First-principles data

TaW (space group Pm-3m) | EAM (force field) | ΔE relative to P2/m 18.45 meV atom⁻¹